tetragonal Rb3Mn2Br7 (I4/mmm), (0 0 1)-oriented surface, slab thickness = 13.6 Å; HSE06 (remark: not the ground state); total magnetic moment per atom: 0.83 Bohr magnetons per atom